Simulation summary

Crystal; System; Functional; N-H bond length (bond that breaks during the reaction) [Å]; Mayer bond order of the N–H bond broken in the reaction; Cu–N separation for the bond created by the reaction [Å]; Mayer bond order of the new Cu–N bond made by the reaction; Cu–H separation for the bond created by the reaction [Å]; Mayer bond order of the new Cu–H bond made by the reaction
the reactant complex of the gas-phase oxidative addition Cu(acac) + NH3 → CuH(acac)(NH2); "singlet; acac: acetylacetonate"; ωB97X-D3(BJ); 1.02; 0.97; 1.97; 0.48; 2.41; 0.00